Simulation summary

non-crystalline InGaZnO₄ formed by cooling at 270 kelvin per picosecond, Zn atom (neighbours O at 2.01, 2.01, 2.06 and 2.06 Å; H at 2.02 Å; nearest metal Ga at 2.83 Å; 1.8 Å from the defect) at an O vacancy holding one H (charge 0; as H on metal; the missing O was bonded to 2 In, 1 Ga and 1 Zn; nearest metals Ga at 1.8 Å, Zn at 1.8 Å, In at 2.3 Å, In at 3.5 Å and In at 3.6 Å) by HSE06 on r2SCAN geometries (remark: not checked against measurements; a learned potential made the glass; the isotropic part lacks core polarization; this form is never the stable one in HSE06) => ⁶⁷Zn isotropic hf coupling 5.3 MHz, ⁶⁷Zn HFC tensor principal value of least magnitude 4.3 MHz, ⁶⁷Zn HFC tensor principal value of intermediate magnitude 4.9 MHz, largest-magnitude ⁶⁷Zn A-tensor principal component 6.7 MHz